First-principles data

Within a test of r²SCAN+U's magnetic order (no splitting calculated), Ce8Gd2O19 (P-4m2) (remark: not an altermagnet) is found to have an average altermagnetic spin splitting (HSE06) of 0.000 eV.